With r2SCAN shifted to the HSE06 gap, we obtain for YBiSn2O7 (space group Imma) an index of refraction for a-polarized light (589 nm) of 2.15, an index of refraction for b-polarized light (589 nm) of 2.18 and an index of refraction along c at a wavelength of 589 nm of 2.17.
Calculations on Ti$_{2}$O$_{3}$ (space group Cm) with r2SCAN+U shifted to the HSE06 gap yield an index of refraction at 589 nm along a principal axis tilted 26° from a of 2.44, a refractive index at 589 nm in a direction 26° from the b axis of 2.53 and a n at 589 nm along the indicatrix axis 14° from the crystallographic c axis of 2.65.
Calculations on Li3Mn2O5 (space group P-1) with r2SCAN+U shifted to the HSE06 gap yield a refractive index at 589 nm in a direction 34° from the b axis of 2.13, an index of refraction at 589 nm along a principal axis tilted 5° from a of 2.28 and a n at 589 nm along the indicatrix axis 49° from the crystallographic c axis of 2.35.
Calculations on InICl$_{2}$ (space group C2/m) with r2SCAN+rVV10 shifted to the HSE06 gap yield an index of refraction at 589 nm along a principal axis tilted 36° from a of 1.95, an index of refraction for b-polarized light (589 nm) of 2.10 and a n at 589 nm along the indicatrix axis 48° from the crystallographic c axis of 2.13.
Calculations on AuTcBr$_{6}$ (space group C2/m) with r2SCAN+rVV10 shifted to the HSE06 gap yield a n at 589 nm along the indicatrix axis 9° from the crystallographic c axis of 1.88, an index of refraction for b-polarized light (589 nm) of 2.30 and a refractive index at 589 nm nearly normal to the bc plane of 3.01.
Calculations on CuScS$_{2}$ (space group C2/m) with r2SCAN shifted to the HSE06 gap yield an index of refraction at 589 nm almost perpendicular to the ab-plane of 3.08, an index of refraction for b-polarized light (589 nm) of 3.29 and an index of refraction at 589 nm along a principal axis tilted 3° from a of 3.37.
With r2SCAN shifted to the HSE06 gap, we obtain for TlCuZrS$_{3}$ (space group Cmcm) an index of refraction for a-polarized light (589 nm) of 3.24, an index of refraction for b-polarized light (589 nm) of 3.19 and an index of refraction along c at a wavelength of 589 nm of 3.57.
With r2SCAN shifted to the HSE06 gap, we obtain for K$_{2}$PbP$_{2}$O$_{7}$ (space group P$\bar{1}$) a n at 589 nm along the indicatrix axis 9° from the crystallographic c axis of 1.71, an index of refraction at 589 nm along a principal axis tilted 19° from a of 1.73 and a refractive index at 589 nm in a direction 36° from the b axis of 1.74.
With r2SCAN shifted to the HSE06 gap, we obtain for TlYIn$_{2}$O$_{6}$ (space group R3) a refractive index for 589 nm light polarised normal to the c axis of 2.21 and an index of refraction along c at a wavelength of 589 nm of 2.12.
Calculations on double perovskite Ca$_{2}$FeSbO$_{6}$ with r2SCAN+U shifted to the HSE06 gap yield a refractive index along c* at a wavelength of 589 nm of 2.06, an index of refraction at 589 nm along a principal axis tilted 32° from a of 2.07 and a refractive index at 589 nm in a direction 32° from the b axis of 2.09.
Calculations on Cs$_{3}$NaNp$_{2}$Te$_{6}$ (space group C2/m) with r2SCAN+rVV10 shifted to the HSE06 gap yield a n at 589 nm along the indicatrix axis 25° from the crystallographic c axis of 2.57, a refractive index at 589 nm in a direction 15° from the b axis of 3.03 and an index of refraction at 589 nm along a principal axis tilted 12° from a of 3.13.
With r2SCAN+U shifted to the HSE06 gap, we obtain for Na$_{2}$YVF$_{8}$ (space group Cmmm) an index of refraction for a-polarized light (589 nm) of 1.47, an index of refraction for b-polarized light (589 nm) of 1.40 and an index of refraction along c at a wavelength of 589 nm of 1.44.
With r2SCAN shifted to the HSE06 gap, we obtain for CuAuAl$_{2}$S$_{4}$ (space group I$\bar{4}$2m) a refractive index for 589 nm light polarised normal to the c axis of 2.65 and an index of refraction along c at a wavelength of 589 nm of 2.66.
With r2SCAN+U shifted to the HSE06 gap, we obtain for CaFeF5 (space group C2/c) an index of refraction along c at a wavelength of 589 nm of 1.47, an index of refraction for b-polarized light (589 nm) of 1.48 and a n(589 nm) for E ⊥ bc of 1.51.
Calculations on Cs2TaI4Br2 (space group C2/m) with r2SCAN+rVV10 shifted to the HSE06 gap yield an index of refraction at 589 nm along a principal axis tilted 15° from a of 2.17, an index of refraction for b-polarized light (589 nm) of 2.19 and a n at 589 nm along the indicatrix axis 27° from the crystallographic c axis of 2.20.
With r2SCAN+rVV10 shifted to the HSE06 gap, we obtain for Cs$_{2}$Li$_{2}$GeS$_{4}$ (space group P$\bar{1}$) a refractive index at 589 nm in a direction 15° from the b axis of 2.02, an index of refraction at 589 nm along a principal axis tilted 13° from a of 2.05 and a n at 589 nm along the indicatrix axis 14° from the crystallographic c axis of 2.06.